formula; space group; system; method; remark; result
GaMo4Se4S4; F-43m; -; r²SCAN; the magnetic order is undecided; "maximum atomic magnetic moment μ_max 0.18 μB; net magnetization 0.05 T; E(lowest non-FM order) − E(FM) 0.0 meV per magnetic atom"
Ba3Al6Ge2O16; C2; (110) surface; r²SCAN; -; surface energy γ 1.2 J m⁻²
ordered BeTe0.25Se0.75; P-43m; -; DD-r²SCANH with spin-orbit coupling; -; energy by which the lowest direct gap exceeds the band gap with the DD-r2SCANH functional 0.00 eV
Hf6CO; P-31c; -; isotropic Eliashberg theory in r²SCAN; -; T_c obtained from the isotropic Eliashberg equations with the r²SCAN functional 0.0 K
V3Fe2SiN; Fd-3m; -; r²SCAN; -; bulk elastic modulus 219 GPa
RuBeSi; Fdd2; -; HSE; -; calculated bandgap 1.3 eV
K6Ca4Mn10Sn3Sb7; P4mm; -; GGA-PBEsol; -; bulk elastic modulus 30 GPa
BaLa3SbSi3O13; P2_1; -; r²SCAN; -; bulk elastic modulus 78 GPa
CaVO3; P-1; -; r²SCAN+U, with HSE06's ε∞; -; "ω_max(Γ) with LO–TO splitting 846 1/cm; maximum principal refractive index n_max 2.19"
CaNi2O3(O2); Pmmn; -; r²SCAN+U; -; "maximum atomic magnetic moment μ_max 0.97 μB; net magnetization 0.00 T; E(lowest non-FM order) − E(FM) -9 meV per magnetic atom"
MgCu3; P6_3/mmc; -; r²SCAN; -; formation energy from the elements 0.0 eV/atom
(100) YThB5 surface; C2/c; -; r²SCAN; -; WF 4.6 eV
(20-25) B7O3N5 surface; R3m; -; r²SCAN; may be polar; surface energy γ 2.5 J m⁻²
alpha-BiB3O6; -; -; HSE06 with spin-orbit coupling; -; "E_g^dir − E_g (HSE06+SOC) 0.13 eV; valley splitting energy at the top of the valence band with the HSE06 hybrid functional 57 meV; Rashba contribution to the spin texture at the conduction band edge (HSE06) 5 %"
Pt6SbAsTe2; P-6m2; (0001) surface; r²SCAN+D4; -; surface energy γ 0.7 J m⁻²
Ag2Mg2CdTe4; P-3m1; -; HSE; -; calculated smallest direct gap 1.57 eV